## amorphous InGaZnO4 of low density (5.53 g/cm³), O atom (bonded to 1 In and 2 Ga; 2.63 Å from the defect) at interstitial H (charge -1; as a hydroxyl; nearest metals Ga at 2.4 Å, In at 2.8 Å, In at 2.8 Å, Ga at 2.9 Å and Zn at 2.9 Å)
r²SCAN results
remark: such values missed their lab check; a learned potential made the glass; it may ionize in a larger cell; metals trap two of the electrons, and in HSE06 such forms are almost never as stable as charge +1; includes a lasting rearrangement of the glass
quadrupole coupling C_Q of ¹⁷O: 4.45 MHz
field-gradient asymmetry η: 0.72

## amorphous InGaZnO_x (In/Ga/Zn molar ratio 1/1/2), O atom (bonded to 3 In and 1 Zn at 2.07 to 2.24 Å), defect-free, quenched sample 5
r2SCAN with semicore states results
remark: such values missed their lab check; a learned potential made the glass
quadrupole coupling C_Q of ¹⁷O: -2.58 MHz